Simulation summary

Compound; System; Theory; Remark; Result
hexagonal gallium nitride; pair made of a lithium-on-gallium substitution and a tin-on-gallium substitution, charge -1; r2SCAN; such values missed their lab check; "initial-state N 1s binding-energy shift from the perfect crystal (one atom 1.3 Å from the defect's centre) -0.89 eV; initial-state N 1s binding-energy shift from the perfect crystal (one atom 2.1 Å from the defect's centre) -1.29 eV; initial-state N 1s binding-energy shift from the perfect crystal (mean over 2 atoms 2.6 Å from the defect's centre) 0.06 eV; initial-state N 1s binding-energy shift from the perfect crystal (mean over 2 atoms 3.1 Å from the defect's centre) -1.54 eV; initial-state N 1s binding-energy shift from the perfect crystal (one atom 3.5 Å from the defect's centre) 0.05 eV"
zinc blende boron nitride; pair made of an oxygen-on-nitrogen substitution and a sulfur-on-nitrogen substitution, charge 0; r2SCAN; such values missed their lab check; "initial-state N 1s binding-energy shift from the perfect crystal (mean over 2 atoms 2.2 Å from the defect's centre) 0.34 eV; initial-state N 1s binding-energy shift from the perfect crystal (mean over 2 atoms 2.7 Å from the defect's centre) 0.28 eV; initial-state N 1s binding-energy shift from the perfect crystal (mean over 2 atoms 3.2 Å from the defect's centre) -0.25 eV; initial-state N 1s binding-energy shift from the perfect crystal (one atom 3.7 Å from the defect's centre) -2.25 eV"